First-principles data

We ran HSE06 on antisite Ru on the Mg sublattice in LiMg2RuH7 (P63/mmc, no. 194) (remark: further charges may be stable) and found that its (0/-) defect level above the top of the valence band is 3.23 eV, its (0/-) defect level below the bottom of the conduction band is 1.31 eV, its (-/2-) defect level above the top of the valence band is 3.55 eV, its (-/2-) defect level below the bottom of the conduction band is 0.99 eV, its (2-/3-) defect level above the top of the valence band is 4.03 eV and its (2-/3-) defect level below the bottom of the conduction band is 0.52 eV. When antisite Bi on the Te sublattice in LaBi3Te6 (P21/m, no. 11) (atomic position 2e: 0.12, 0.25, 0.48) is calculated with r2SCAN+rVV10 with HSE06 band edges, the (0/-) defect level above the top of the valence band is 0.01 eV and the (0/-) defect level below the bottom of the conduction band is 1.12 eV. We ran r2SCAN with HSE06 band edges on Si at the Ga position in wurtzite gallium(III) phosphide (remark: further charges may be stable) and found that its (+/-) defect level above the top of the valence band is 2.10 eV and its (+/-) defect level below the bottom of the conduction band is 0.07 eV. We ran DD-RSH-CAM on K at the Ba position in BaSiN2 (Cmce, no. 64) (remark: further charges may be stable) and found that its (0/-) defect level above the top of the valence band is 0.61 eV and its (0/-) defect level below the bottom of the conduction band is 4.18 eV.